With r²SCAN, we obtain for Ag2Ga5Al5 (C2/m) a colour CIELAB (L*) of 95, a colour CIELAB (a*) of 0.00, a colour CIELAB (b*) of 0.00 and a colour CIELAB (C*) of 0.00.
Calculations on Mg5PdAu6 (Immm) with r²SCAN yield a colour CIELAB (L*) of 90, a colour CIELAB (a*) of -1, a colour CIELAB (b*) of 1 and a colour CIELAB (C*) of 2.
Calculations on Sr2Pd3PtBi4 (P-4m2, no. 115) with r²SCAN+rVV10 yield a colour CIELAB (L*) of 73, a colour CIELAB (a*) of 5, a colour CIELAB (b*) of 9 and a colour CIELAB (C*) of 10.
With r²SCAN, we obtain for BaAu2Sn (R-3m, no. 166) a colour CIELAB (L*) of 78, a colour CIELAB (a*) of 7, a colour CIELAB (b*) of 18 and a colour CIELAB (C*) of 20.
Calculations on CaAu4In (Cmcm, no. 63) with r²SCAN yield a colour CIELAB (L*) of 88, a colour CIELAB (a*) of -1, a colour CIELAB (b*) of 8 and a colour CIELAB (C*) of 8.
Calculations on Sr2Ir3PdSi4 (P-4m2, no. 115) with r²SCAN yield a colour CIELAB (L*) of 80, a colour CIELAB (a*) of 6, a colour CIELAB (b*) of 9 and a colour CIELAB (C*) of 10.
Calculations on PtCuAu6 (P4/mmm, no. 123) with r²SCAN yield a colour CIELAB (L*) of 81, a colour CIELAB (a*) of 2, a colour CIELAB (b*) of 7 and a colour CIELAB (C*) of 7.
Calculations on Ta4Cr (I4/m, no. 87) with r²SCAN yield a colour CIELAB (L*) of 77, a colour CIELAB (a*) of 2, a colour CIELAB (b*) of -2 and a colour CIELAB (C*) of 3.
Calculations on La4InGa3 (R-3m, no. 166) with r²SCAN yield a colour CIELAB (L*) of 84, a colour CIELAB (a*) of -5, a colour CIELAB (b*) of 2 and a colour CIELAB (C*) of 5.
With r²SCAN, we obtain for Rh2ZnIn (P4/mmm, no. 123) a colour CIELAB (L*) of 78, a colour CIELAB (a*) of -1, a colour CIELAB (b*) of 3 and a colour CIELAB (C*) of 3.
With r²SCAN, we obtain for Ca3Ga4Al7 (C2/m) a colour CIELAB (L*) of 83, a colour CIELAB (a*) of 0.00, a colour CIELAB (b*) of -2 and a colour CIELAB (C*) of 2.
With r²SCAN, we obtain for CaPd9Sn2 (P4/mmm, no. 123) a colour CIELAB (L*) of 83, a colour CIELAB (a*) of 0.00, a colour CIELAB (b*) of 2 and a colour CIELAB (C*) of 2.
With r²SCAN+rVV10, we obtain for ZrF (zirconium monofluoride) (R-3m, no. 166) a colour CIELAB (L*) of 64, a colour CIELAB (a*) of 6, a colour CIELAB (b*) of -7 and a colour CIELAB (C*) of 9.
Calculations on CsTlPb (Cm, no. 8) with r²SCAN yield a colour CIELAB (L*) of 73, a colour CIELAB (a*) of 0.00, a colour CIELAB (b*) of 3 and a colour CIELAB (C*) of 3.
With r²SCAN, we obtain for TaNb2Mn (I4/mmm, no. 139) a colour CIELAB (L*) of 81, a colour CIELAB (a*) of 0.00, a colour CIELAB (b*) of 1 and a colour CIELAB (C*) of 1.
Calculations on La2Au3Sb (Pmm2) with r²SCAN yield a colour CIELAB (L*) of 73, a colour CIELAB (a*) of 0.00, a colour CIELAB (b*) of 3 and a colour CIELAB (C*) of 3.
With r²SCAN, we obtain for TaRh6Ga5 (Cmmm, no. 65) a colour CIELAB (L*) of 75, a colour CIELAB (a*) of 0.00, a colour CIELAB (b*) of -1 and a colour CIELAB (C*) of 1.
With r²SCAN, we obtain for Ca4GaSi3 (Pmm2, no. 25) a colour CIELAB (L*) of 70, a colour CIELAB (a*) of -1, a colour CIELAB (b*) of -5 and a colour CIELAB (C*) of 5.
Calculations on CaRh2Zn3 (P6/mmm, no. 191) with r²SCAN yield a colour CIELAB (L*) of 74, a colour CIELAB (a*) of 1, a colour CIELAB (b*) of 2 and a colour CIELAB (C*) of 2.
With r²SCAN, we obtain for Sc3CS2 (C2/m) a colour CIELAB (L*) of 60, a colour CIELAB (a*) of -10, a colour CIELAB (b*) of -5 and a colour CIELAB (C*) of 11.
With r²SCAN, we obtain for Sc4Rh2PtAu (R-3m, no. 166) a colour CIELAB (L*) of 73, a colour CIELAB (a*) of 12, a colour CIELAB (b*) of 23 and a colour CIELAB (C*) of 26.
Calculations on ScAgSn (P-62m, no. 189) with r²SCAN yield a colour CIELAB (L*) of 76, a colour CIELAB (a*) of 2, a colour CIELAB (b*) of -1 and a colour CIELAB (C*) of 2.
With r²SCAN, we obtain for VFe6Rh (P4/mmm, no. 123) a colour CIELAB (L*) of 80, a colour CIELAB (a*) of 1, a colour CIELAB (b*) of 2 and a colour CIELAB (C*) of 2.
Calculations on MgAgAl3 (P21/m) with r²SCAN yield a colour CIELAB (L*) of 90, a colour CIELAB (a*) of 0.00, a colour CIELAB (b*) of -1 and a colour CIELAB (C*) of 1.